Simulation summary

Task: estimate the DFT-r2SCAN result for Ti2FePdSb2 (I-42d).
Answer: single-crystal elastic constant C11 186 GPa, single-crystal elastic constant C12 72.4 GPa, single-crystal elastic constant C13 62.5 GPa, single-crystal elastic constant C33 188 GPa, single-crystal elastic constant C44 64.8 GPa and single-crystal elastic constant C66 58.0 GPa

Task: estimate the DFT-r2SCAN result for V6SiC3 (P21/m).
Answer: B0 244 GPa

Q: What does DFT-r2SCAN give for Sr2ZnB2O6 (C2/m, #12)?
A: The volume per atom is 11.4 Å³/atom.

Task: estimate the DFT-r2SCAN result for InDy3C (Pm-3m, #221).
Answer: unscreened plasma frequency 0.70 eV, r.m.s. Fermi speed 2.50 ×10⁵ m/s and resistivity–mean free path product (ρλ) 271 ×10⁻¹⁶ Ω m²

Q: What does DFT-r2SCAN give for CuF2 (Pbca, #61)?
A: The mh* (∥ c) is 3.8 m_0, the a-axis hole effective mass is 6.0 m_0 and the hole effective mass along the b axis is 6.3 m_0.

Q: What does r2SCAN+U give for Ce2KCl6 (C2/c, #15)?
A: The CBM effective mass is 31.00 m_0.

Task: estimate the DFT-r2SCAN result for Pt2PdSr6 (P-31m, #162).
Answer: volume per atom 37.8 Å³/atom

Task: estimate the r2SCAN+U result for CoLaSrO4 (Cmcm, #63).
Answer: magnetization M 0.00 μ_B/atom

Task: estimate the DFT-r2SCAN result for MgBiSr2O6 (P21/c, #14).
Answer: electron occupation of the 6s subshell per bismuth atom 0.9, band center ε_6s − EF of occupied Bi states -8.26 eV, electron occupation of the 6p subshell per bismuth atom 1.1, band center ε_6p − EF of occupied Bi states -3.67 eV, electron occupation of the 2p subshell per oxygen atom 5.1 and band center ε_2p − EF of occupied O states -1.49 eV

Q: What does DFT-r2SCAN give for Ti3ScC2S2 (P3m1, #156)?
A: The single-crystal elastic constant C11 is 333 GPa, the single-crystal elastic constant C12 is 85.6 GPa, the single-crystal elastic constant C13 is 91.6 GPa, the single-crystal elastic constant C33 is 356 GPa, the single-crystal elastic constant C44 is 145 GPa and the single-crystal elastic constant C14 is -3.5 GPa.

Q: What does DFT-r2SCAN give for Al3CoLa (Pnma, #62)?
A: The electron occupation of the 5d subshell per lanthanum atom is 2.4, the band center ε_5d − EF of occupied La states is -2.14 eV, the electron occupation of the 4f subshell per lanthanum atom is 0.2, the band center ε_4f − EF of occupied La states is -1.34 eV, the electron occupation of the 3d subshell per cobalt atom is 8.0 and the band center ε_3d − EF of occupied Co states is -1.78 eV.

Q: What does DFT-r2SCAN give for Ga4Ir2Ru (I4/mmm, #139)?
A: The colour parameter L* is 82, the CIELAB a* is -3, the CIELAB b* is 3 and the CIE 1976 a,b chroma is 5.

Task: estimate the DFT-r2SCAN result for Hf2Pt4Zn3 (C2/m).
Answer: average partial charge on hafnium by Bader partitioning 1.85 e, average partial charge on platinum by Bader partitioning -1.14 e and average partial charge on zinc by Bader partitioning 0.29 e

Task: estimate the DFT-r2SCAN result for AgCs2F6 (I4/mmm, #139).
Answer: volume per atom 20.6 Å³/atom

Q: What does r2SCAN+rVV10 give for Cs3HIBr (P21/m)?
A: The energy offset between the first and second valence bands is 0.00 eV.

Q: What does DFT-r2SCAN give for ScTiSnC (P63mc)?
A: The average interband dielectric loss factor ε″ over the 800–2500 nm band is 33.

Task: estimate the DFT-r2SCAN result for Ga3IrSc3Ge2 (P-62m, #189).
Answer: abs. cross section per particle volume (small sphere in water, 400–700 nm) 8.5 μm²/μm³ and abs. cross section per particle volume (small sphere in water, 700–1350 nm) 3.2 μm²/μm³

Q: What does DFT-r2SCAN give for Pt3Pd2La (P6/mmm, #191)?
A: The nearest-neighbour spacing d(Pt–Pt) is 2.68 Å, the nearest-neighbour bond length d(Pd–Pt) is 2.71 Å and the nearest-neighbour bond length d(La–Pd) is 3.10 Å.

Task: estimate the r2SCAN+rVV10 result for Sn6AsSe3S2 (C2/m, #12).
Answer: colour parameter L* 83, CIELAB a* -3, CIELAB b* -3 and CIE 1976 a,b chroma 4

Q: What does r2SCAN+rVV10 give for the 119Sn Mössbauer spectrum of AgSnGeTe3 (P21/m)?
A: The Sn Mössbauer isomer shift with respect to CaSnO3 or SnO2 is 3.23 mm/s, the Sn quadrupole splitting is -0.49 mm/s, the Vzz at the Sn nucleus is 5.73 ×10²¹ V/m² and the Sn quadrupolar asymmetry parameter ηQ is 0.42.

Task: estimate the DFT-r2SCAN result for Mo5TiSi2 (P-4m2, #115).
Answer: electron occupation of the 3d subshell per titanium atom 3.0, band center ε_3d − EF of occupied Ti states -2.11 eV, electron occupation of the 4d subshell per molybdenum atom 5.3, band center ε_4d − EF of occupied Mo states -2.82 eV, electron occupation of the 3p subshell per silicon atom 2.9 and band center ε_3p − EF of occupied Si states -4.08 eV

Task: estimate the DFT-r2SCAN result for Y6AsP2S3 (C2/m, #12).
Answer: single-crystal elastic constant C46 -10.3 GPa

Task: estimate the DFT-r2SCAN result for Pt3Pd (I4/mmm, #139).
Answer: magnetization M 0.36 μ_B/atom

Task: estimate the r2SCAN+rVV10 result for PrKSiS4 (P21, #4).
Answer: average partial charge on potassium by Bader partitioning 0.85 e, average partial charge on praseodymium by Bader partitioning 1.99 e, average partial charge on silicon by Bader partitioning 2.71 e and average partial charge on sulfur by Bader partitioning -1.39 e